Calculated properties

Formula & Space group & Theory & Result \\
\hline
cubic Y$_{6}$SnGeC$_{2}$ & Fm$\bar{3}$m, cubic & r²SCAN-L & density of states N(E) averaged over approximately E$_{F}$ ± 0.4 eV 0.429 states/eV per atom; excess enthalpy over a mechanical mixture of Pm$\bar{3}$m Y$_{3}$SnC and Pm$\bar{3}$m Y$_{3}$GeC 4.910 meV/atom \\
rhombohedral In$_{2}$Ga$_{3}$As$_{3}$Bi$_{2}$ & R3m, rhombohedral & N12 & average volume per atom 28.6 Å³ per atom \\